At the r²SCAN level, Pt1 Y1 (#63) shows a density of 10.65 g/cm³, an energy above competing phases of 10 meV/atom, a cohesive energy of 6.24 eV/atom and a states at Fermi level of 0.68 per eV per atom.

According to our DFT code (PBEsol), HfO2: monoclinic HfO2 with 2 N and 1 Si added, and 1 Hf and 1 O removed, structure 9062fe has an energy from the start of -0.61 eV.

According to our DFT code (r2SCAN), Ge, doped with 10^20.07 cm⁻³ Ga, grown at 700 °C (remark: an upper limit) has a log10 of the compensating charge per cm³ of 12.

According to r²SCAN, Y4MgNi4 (Immm) has a formation energy of -0.35 eV/atom.

Experiment gives the (111) surface of Ag (Fm-3m) a work function of 4.46 eV (single crystal, (111) face). According to r²SCAN, the (111) surface of Ag (Fm-3m) has a work function of 4.41 eV.

According to r2SCAN+rVV10, Ba1 Na1 Sb1 (#62) has a formation energy of -1.06 eV/atom.

According to r²SCAN, Ba2Pt2H (Immm) has a magnetic moment of 0.00 μB/atom.

At the RPBE level, Cu/Ni(111) at 220 °C and 100 Pa (remark: counted from water less hydrogen) shows an energy of adsorbed O of 1.16 eV.

At the CCSD(T) embedded in MP2 level, CF₃PH₂ at a Ge dimer site on +0.5%-strained Ge(100) shows a binding energy of the intact molecule of 0.615 eV, a barrier to moving the hydrogen of 0.562 eV, a binding energy of the split molecule of 2.15 eV and an energy released on splitting of 1.54 eV.

At the VASP (mBJ) level, 1.15 µm of AlGaP2, doped to 1e15 cm⁻³ (remark: an upper limit) shows a log10 of the tunnelling current at breakdown of -20 A/cm².

According to r²SCAN, Cl2 O3 Rb1 Se1 Y1 (#2) has a volume of 24.2 Å³/atom.

According to vdW-DF3-opt2, Br6 Cd2 Sr1 (#148) has a formation energy of -1.28 eV/atom.

At the r2SCAN+rVV10 level, NaHoCl4 (P2/c) shows a formation energy of -2.51 eV/atom.

According to VASP (PBE, rigid bands), H|Ge4|H at +0.5% strain with 4×10¹² electrons per cm² has a Stark shift of the gap of -42 meV and a gate voltage of 1.10 V.

According to PBE, ThIr2B2 (Fddd) has a volume of 15.2 Å³/atom.

According to HSE06, Cu3 Se2 Tl1 (#12) has a calculated least direct gap of 0.93 eV.